Calculated properties

Crystal	Symmetry	System	Functional	Result	measured
Ti₅Mn₂N₈	No. 139	-	r2SCAN	theoretical density 5.21 g/cc; decomposition energy ΔEd (compound minus competing phases) 55 meV atom⁻¹; E_coh per atom 5.97 eV per atom; DOS(EF) 0.24 per eV per atom	-
W₃C₂	No. 193	-	r2SCAN	theoretical density 16.37 g/cc; decomposition energy ΔEd (compound minus competing phases) 178 meV atom⁻¹; E_coh per atom 7.79 eV per atom; DOS(EF) 0.34 per eV per atom	-
Co₄Fe₈V₃O₃₀P₃	No. 5	-	r²SCAN+U	theoretical density 4.20 g/cc	-
CuLuO₃	No. 18	-	r²SCAN+U	theoretical density 8.03 g/cc	-
BiCu	No. 176	-	optB86b-vdW	theoretical density 9.97 g/cc; decomposition energy ΔEd (compound minus competing phases) 143 meV atom⁻¹; DOS(EF) 0.57 per eV per atom	-
Y₂Ba₃P₄	No. 11	-	r2SCAN	theoretical density 4.36 g/cc; decomposition energy ΔEd (compound minus competing phases) 105 meV atom⁻¹; E_coh per atom 4.52 eV per atom	-
Ba2Ru2ZnSb4	Cm	-	r2SCAN	theoretical density 6.93 g/cc; decomposition energy ΔEd (compound minus competing phases) 78 meV atom⁻¹; E_coh per atom 3.76 eV per atom; DOS(EF) 0.22 per eV per atom	-
Zr₂SiN₄	No. 115	-	r2SCAN	theoretical density 5.32 g/cc; decomposition energy ΔEd (compound minus competing phases) 164 meV atom⁻¹; E_coh per atom 6.50 eV per atom; DOS(EF) 0.26 per eV per atom	-
CaMgGe2	Pnma	-	r2SCAN	theoretical density 3.89 g/cc; decomposition energy ΔEd (compound minus competing phases) 57 meV atom⁻¹; E_coh per atom 3.36 eV per atom; DOS(EF) 0.11 per eV per atom	-
Cd₂AuRh₃Y₂	No. 115	-	r²SCAN+rVV10	theoretical density 10.30 g/cc; decomposition energy ΔEd (compound minus competing phases) 40 meV atom⁻¹; E_coh per atom 4.68 eV per atom; DOS(EF) 0.32 per eV per atom	-
NiV2O4	Imma	-	r²SCAN+U	theoretical density 5.05 g/cc; decomposition energy ΔEd (compound minus competing phases) 41 meV atom⁻¹	-
Ti₂Pb₃O₇	No. 139	-	r2SCAN	theoretical density 8.63 g/cc; decomposition energy ΔEd (compound minus competing phases) 67 meV atom⁻¹; E_coh per atom 5.40 eV per atom	-
β-Bi₂Rh	-	-	r²SCAN+rVV10	theoretical density 11.34 g/cc; decomposition energy ΔEd (compound minus competing phases) 19 meV atom⁻¹; E_coh per atom 3.85 eV per atom; DOS(EF) 0.18 per eV per atom	Bi2Rh (arsenopyrite, P21/c): density 11.86 g/cm³ (298 K)
Pd₂Te₃	No. 194	without spin polarization	r²SCAN+rVV10	theoretical density 8.56 g/cc; E_coh per atom 3.62 eV per atom; DOS(EF) 0.533 per eV per atom	-
SnInSb	No. 8	without spin polarization	r²SCAN+rVV10	theoretical density 5.62 g/cc; E_coh per atom 3.03 eV per atom; DOS(EF) 0.044 per eV per atom	-
TiCa₃O₅	No. 1	-	r2SCAN	theoretical density 3.29 g/cc; decomposition energy ΔEd (compound minus competing phases) 142 meV atom⁻¹; E_coh per atom 6.00 eV per atom	-
Al₂MoTi₅	No. 115	-	PBEsol	theoretical density 5.09 g/cc; decomposition energy ΔEd (compound minus competing phases) 82 meV atom⁻¹; DOS(EF) 1.71 per eV per atom	-
AlCaO₂	No. 55	-	r2SCAN	theoretical density 3.12 g/cc; decomposition energy ΔEd (compound minus competing phases) 144 meV atom⁻¹; E_coh per atom 5.72 eV per atom	-
Mg₅B₃O₉F	No. 62	-	r2SCAN	theoretical density 3.12 g/cc; decomposition energy ΔEd (compound minus competing phases) -6 meV atom⁻¹; E_coh per atom 5.95 eV per atom	density 3.1 g/cm³ (calculated from X-ray cell, X-ray diffraction)
Mg2O	P-3m1	-	r2SCAN	theoretical density 2.66 g/cc; decomposition energy ΔEd (compound minus competing phases) 259 meV atom⁻¹; E_coh per atom 3.81 eV per atom; DOS(EF) 0.12 per eV per atom	-
Si₃As₅	No. 166	without spin polarization	r²SCAN+rVV10	theoretical density 4.17 g/cc; E_coh per atom 3.79 eV per atom; DOS(EF) 0.043 per eV per atom	-
Ca3La2N4	C2/m	no spin	r2SCAN	theoretical density 4.29 g/cc; E_coh per atom 4.83 eV per atom	-
AlGe₄	No. 2	-	r2SCAN	theoretical density 4.69 g/cc; decomposition energy ΔEd (compound minus competing phases) 78 meV atom⁻¹; E_coh per atom 3.74 eV per atom; DOS(EF) 0.18 per eV per atom	-
elpasolite Rb2NaAlF6	Fm-3m	-	r2SCAN	theoretical density 3.93 g/cc; decomposition energy ΔEd (compound minus competing phases) -46 meV atom⁻¹; E_coh per atom 4.60 eV per atom	-